{"formula": "TiPdIn", "sg": "P6̄2m", "xc": "SevenNet-l3i5 (machine-learned potential)", "shear modulus (Hill average) [GPa]": 19.61, "Young's modulus (Hill average) [GPa]": 55.85, "elastic constant C11 [GPa]": 169.8, "elastic constant C12 [GPa]": 142.6, "elastic constant C13 [GPa]": 102.8, "elastic constant C33 [GPa]": 120.1}
{"formula": "titanium monosulfide (TiS)", "sg": "P6̄m2", "case": "scandium-for-titanium substitution, 1 in every 18 substituted", "xc": "DFT-PBEsol", "density of states within about 0.4 eV of the Fermi level [states/eV per atom]": 0.432}
{"formula": "MgNi4Al8", "sg": "C2/m", "case": "neutral Mg-on-Ni antisite, 26-atom cell, from the pure elements", "xc": "DFT (r2SCAN)", "formation energy [eV]": 2.6}
{"formula": "Hf₂Zr₂C₃", "sg": "P1̄", "case": "oxygen-for-carbon substitution (next to 3 Hf and 3 Zr), 1 in every 12 substituted", "xc": "MACE-MPA-0 (machine-learned potential)", "substitution energy [eV]": -3.3}
{"formula": "Pd₅Au₂Cu", "sg": "I4/mmm", "case": "neutral copper monovacancy, cell size N_atoms = 32", "xc": "hybrid DFT (HSE06)", "density of states within about 0.4 eV of the Fermi level [states/eV per atom]": 0.599}
{"formula": "Sc₂InAl₅N₈", "sg": "Pm", "case": "neutral aluminum monovacancy (site 2 of 5), cell size N_atoms = 32", "xc": "DFT-PBEsol", "net spin moment of the cell [μB]": 3, "largest spin moment on one atom [μB]": 0.544}
{"formula": "Au4Ag3In2", "case": "(001) film, about 8 Å thick (on the ordered crystal's own axes)", "xc": "SG4", "remark": "doubtful", "density of states within about 0.2 eV of the Fermi level [states/eV per atom]": 0.391}
{"formula": "Te₄O₆ClF₃", "sg": "P1", "xc": "SevenNet-0+D3(BJ) (machine-learned potential)", "shear modulus (Hill average) [GPa]": 18.79, "Young's modulus (Hill average) [GPa]": 42.95, "highest zone-centre vibration of the computed cell [cm⁻¹]": 655.5, "Poisson's ratio (Hill average)": 0.143}
{"formula": "BeZnSn₂As₄(100) slab", "sg": "I4̄", "case": "5.7 Å thick film", "xc": "DFT (r2SCAN)", "surface energy [J/m2]": 0.8}
{"formula": "LaYAuZn", "sg": "P4mm", "xc": "hybrid DFT (HSE06)", "density of states within about 0.4 eV of the Fermi level [states/eV per atom]": 0.652}
{"formula": "Zr₃SnO₈", "sg": "I4̄2m", "xc": "hybrid DFT (HSE06)", "formation energy [eV/atom]": -3.1}
{"formula": "LuBiO3", "sg": "Pnma", "case": "(100) surface, 9.1 Å film", "xc": "hybrid DFT (HSE06)", "electron affinity [eV]": 2.9}
{"formula": "Ru₃Ir", "sg": "P3m1", "xc": "DFT (r2SCAN)", "remark": "doubtful: the k-mesh, or the interpolation on it, may be too coarse", "density of states within about 0.4 eV of the Fermi level [states/eV per atom]": 0.801}
{"formula": "Nb₃Ga₂C(001) slab", "sg": "P4₁32", "case": "5.3 Å thick film", "xc": "WC", "work function [eV]": 3.8}
{"formula": "MoIr₃", "sg": "P6₃/mmc", "xc": "rev-vdW-DF2", "density of states within about 0.4 eV of the Fermi level [states/eV per atom]": 0.638}
{"formula": "FrRb₂Ag₃As₂", "sg": "R3̄m", "case": "neutral rubidium monovacancy, vs. pure elements, 32 atoms/cell", "xc": "DFT-PBEsol", "formation energy [eV]": 1.9}